Calculated properties

According to rMGGAC, an atomically thin sheet of hexagonal C (carbon) (P6/mmm, No. 191) (2 layers thick) (remark: doubtful: the k-points may have missed a band edge, or a crossing of bands) has an ionization potential of 4.49 eV. Experimentally, C (graphene, P6/mmm) has an ionisation energy of 4.6 eV (monolayer).
At the r2SCAN+rVV10 level, the (100) facet of tetragonal sodium magnesium aluminum sulfide (NaMg<sub>2</sub>AlS<sub>4</sub>) (I-42m, No. 121) (d<sub>slab</sub> = 15.0 Å) shows an ionization potential of 6.34 eV.
At the DFT-r2SCAN level, the (100) facet of tetragonal YTaO<sub>4</sub> (yttrium orthotantalate) (I4<sub>1</sub>md, No. 109) (d<sub>slab</sub> = 10.4 Å) shows an ionization potential of 6.88 eV.
At the DFT-PBEsol level, the (11-20) surface of FrLuS2 (R-3m) (9.9 Å film) shows an ionization potential of 3.93 eV.
At the SOGGA level, the (100) facet of orthorhombic In<sub>2</sub>AlN<sub>2</sub>As (Imm2, No. 44) (d<sub>slab</sub> = 5.5 Å) shows an ionization potential of 5.07 eV.
At the DFT-PBEsol level, the (11-20) facet of trigonal cesium gallium bismuth hydride (CsGaBiH) (P3m1, No. 156) (d<sub>slab</sub> = 13.6 Å) shows an ionization potential of 3.65 eV.
According to DFT-r2SCAN, the (010) facet of monoclinic Ga<sub>2</sub>AlB<sub>2</sub>As<sub>5</sub> (Cm, No. 8) (d<sub>slab</sub> = 7.4 Å) has an ionization potential of 5.35 eV.
At the DFT-HSE06 level, the (010) facet of monoclinic GeSi<sub>2</sub> (P2<sub>1</sub>/m, No. 11) (7.8 Å film with H-terminated surfaces) shows an ionization potential of 5.00 eV.
According to HSE06+D3, a sheet of ZrSnSe4 (P21/m) (1 layer) has an ionization potential of 6.42 eV.
At the DFT-r2SCAN level, the (010) surface of Li2ZrO3 (Cmmm) (4.7 Å film) shows an ionization potential of 6.06 eV.
At the DFT-PBEsol level, the (110) facet of orthorhombic calcium zinc antimonide (CaZn<sub>2</sub>Sb<sub>2</sub>) (Amm2, No. 38) (d<sub>slab</sub> = 12.2 Å) (remark: doubtful: the cells may differ in a second way, such as a distortion that only some of them made, so their differences needn't come from the stated change) shows an ionization potential of 4.23 eV.
According to SG4, the (100) surface of InGa2As3 (C2) (12.3 Å film) has an ionization potential of 4.70 eV.